Computed values

formula	symmetry	method	magnetic moment [μB per atom]
IrMgO$_{4}$	P2$_{1}$/c	r²SCAN	0.00
KNa2CeCl8	P2/m	r²SCAN+rVV10	0.00
PuScO$_{5}$	C2/c	r²SCAN+U	0.00
VAlLa$_{3}$Se$_{7}$	P6$_{3}$	r²SCAN+rVV10	0.00